Mn6O (P-31m), -2.25% uniaxial strain along [11-20] by DFT (r2SCAN) → mean transverse strain 0.751 %
tetragonal molybdenum digermanide, -0.8% uniaxial strain along [110] by DFT (r2SCAN) → mean transverse strain 0.117 %
KNbS3 (Amm2), -1.2% uniaxial strain along [001] by DFT (PBEsol) → mean transverse strain 0.321 %
sodium cadmium fluoride NaCdF₃ (R3c, rhombohedral), -2% uniaxial strain along [11-20] by hybrid DFT (HSE06) → mean transverse strain 0.790 %
Mg₇Zn intermetallic (P6̄m2, hexagonal), +1% uniaxial strain along [1-100] by DFT (PBEsol) → mean transverse strain -0.208 %
platinum cobalt oxide PtCoO₂ (R3̄m, rhombohedral), -1% uniaxial strain along [1-100] by DFT (r2SCAN) → mean transverse strain 0.268 %
neptunium rhodium germanide NpRh₂Ge₂ (I4/mmm, tetragonal), +1.5% uniaxial strain along [001] by DFT (PBEsol) → mean transverse strain -0.440 %
ZrSn₃S₇Te (P3m1, trigonal), -1.6% uniaxial strain along [1-100] by r2SCAN+rVV10 → mean transverse strain 0.418 %